Crystal & Symmetry & Case & Functional & Remark & Result \\
\hline
LaNi2BiSb(100) & P4/nmm, no. 129 & 9.1 Å thick film & PBEsol & - & WF 3.99 eV \\
Ba4IrCuZn2 & P-6m2, no. 187 & - & r2SCAN+SOC & - & DOS within ~0.4 eV of EF 0.763 states/eV per atom \\
PtAu2 & I4/mmm, no. 139 & - & r2SCAN & - & DOS within ~0.4 eV of EF 0.428 states/eV per atom \\
MnP-type WP(010) & - & 8.1 Å thick film & r2SCAN & - & WF 4.56 eV \\
Zr4PtCu(100) & I422, no. 97 & 13.3 Å thick film & rev-vdW-DF2 & - & computed band-gap energy 0.00 eV \\
NiCu3O6 & Cmmm, no. 65 & cadmium on the copper site (Cd_Cu) (site 1 of 2), 1-in-9 replacement & r2SCAN & - & unit-cell parameter a 7.421 Å; lattice parameter b 9.653 Å; cell length c 2.848 Å; average of the 4 shortest interatomic distances from the doping site 2.048 Å; volumetric strain based on volume per atom 4.668 % \\
Mg3ZrIr4 & P4/mmm, no. 123 & platinum on the iridium site (Pt_Ir), 1-in-16 replacement & r2SCAN & - & unit-cell parameter a 4.450 Å; cell length c 6.265 Å; average of the 8 shortest interatomic distances from the doping site 2.739 Å; volumetric strain based on volume per atom 0.252 % \\
ordered Sn0.1Ge0.9 & I-4m2, no. 119 & neutral germanium vacancy (V_Ge) (site 5 of 5), calculated in a cell of 30 atoms & r2SCAN & - & DOS within ~0.4 eV of EF 0.185 states/eV per atom \\
Ni2Cu4SnSb7 & Pm, no. 6 & - & PET-OMat-S (machine-learned potential) & doubtful: the cell and its end members may not have kept one structure & ΔH_mix relative to NiCu2Sn4 (R-3m) and NiCu2Sb4 (R-3m) 27.79 meV per atom \\
Sr2Au3Sn4Ge & C222, no. 21 & platinum on the gold site (Pt_Au) (5-fold site), 1-in-9 replacement & PBEsol & - & DOS within ~0.4 eV of EF 0.341 states/eV per atom \\
2H-BaNiO3 & P6_3/mmc, no. 194 & - & HSE06 & - & computed largest energy gap near the Fermi level 3.171 eV; computed energy gap between occupied and unoccupied states 3.171 eV \\
RuCuAl4(100) & P4/nbm, no. 125 & 11.9 Å thick film & HSE06 & doubtful & DOS within ~0.2 eV of EF 0.310 states/eV per atom \\
ordered Cd0.2Hg0.6Zn0.2Te(100) & Imm2, no. 44 & 4.5 Å thick film & PBEsol & - & CBM depth below vacuum 3.64 eV \\
Na3LiWO5(110) & P-1, no. 2 & 8.7 Å thick film & N12-SX & - & computed smallest valence-to-conduction band gap at the same k-point 5.017 eV \\
Nb2GaC MAX phase(11-20) & - & 4.7 Å thick film & PBEsol & - & DOS within ~0.2 eV of EF 0.488 states/eV per atom \\
SrHfPd2(110) & P4/mmm, no. 123 & 9.6 Å thick film & HSE06 & doubtful: it includes the strain energy of another functional's geometry & surface formation energy 0.81 J/m2 \\